DFT results

With DFT-r2SCAN, we obtain for C3CaCd2N6(010) in No. 12 (16.0 Å thick) a calculated smallest direct gap of 2.958 eV.
Calculations on zinc-blende Si0.5Ge0.5(110) (slab thickness 5.9 Å, H-passivated) with DFT-r2SCAN yield a calculated smallest direct gap of 1.781 eV.
With DFT-PBE, we obtain for ordered Ba0.5Sr0.5F2(11-20) in No. 166 (6.4 Å thick) a calculated smallest direct gap of 5.165 eV.
With DFT-HSE06, we obtain for a two-dimensional crystal of Hf3S4Se4Zr in No. 6 (1-layer) a calculated smallest direct gap of 1.465 eV.
Experiment gives bulk GeO2 (hexagonal, quartz type, P3121) a band gap of 6.6 eV. Calculations on α-quartz GeO2(0001) (11.4 Å thick) with HSE06@PBE yield a calculated smallest direct gap of 5.696 eV.
With rSCAN, we obtain for a two-dimensional crystal of AlBr2N2Nb in No. 6 (1-layer) a calculated smallest direct gap of 2.255 eV.
Calculations on F4MgSr in No. 36 with PBE+D3(BJ) yield a calculated smallest direct gap of 6.745 eV.
Calculations on As2CdRbY(010) in No. 36 (22.5 Å thick) with PBE+rVV10L yield a calculated smallest direct gap of 0.316 eV.